Simulation summary

triclinic Y3BiO6 (P-1) / r2SCAN+rVV10 / formation energy from the elements: -3.20 eV/atom
trigonal Sc2Zr4O8Se2S (P-3m1) / the RPA on formation and cohesion (on r2SCAN's orbitals) (remark: from hcp Zr) / RPA energy of formation ΔEf: -3.16 eV/atom
orthorhombic NH4CuF3 (Fdd2), (111) face / r2SCAN+rVV10 / γ_surf: 0.47 J/m²
tetragonal V2MnB2 (P4/mbm), double counting: fixed, bands: r2scan, kelvin: 600 / r2SCAN+DMFT at 600 K with a fixed double counting, paramagnetic / Eg (DMFT, paramagnetic): 0.0 eV / ratio of the DMFT effective mass to the band mass: 1.23 / Sommerfeld coefficient γ per formula unit from DMFT: 8.4 mJ/(mol K²) / largest long-lived local moment along one axis in paramagnetic DMFT: 0.21 μ_B / largest single-axis instantaneous local moment from dynamical mean-field theory: 1.79 μ_B